First-principles data

Formula	System	Theory	Remark	Pressure derivative of the migration barrier, dE_m/dP [Å^3]	dE_m/dε for in-plane biaxial strain, (111) plane (ε > 0 in tension, min. over orientations) [meV/%]	Maximum ∂E$_{m}$/∂ε$_{biax}$ over orientations, (111) plane, tensile strain positive [meV/%]	Lower limit over orientations of the slope of hopping barrier versus tensile strain, uniaxial loading along [100] [meV/%]	Largest (most positive) strain coefficient of the migration energy among orientations, under uniaxial tension along [100] [meV/%]
face-centered cubic Al	vacancy-mediated Si diffusion on the Al sublattice, path: the lowest for long-range travel	DFT (r2SCAN)	a rival form or path lies close; the same calculation in PBEsol missed its lab check	3.6	-32	-15	-46	12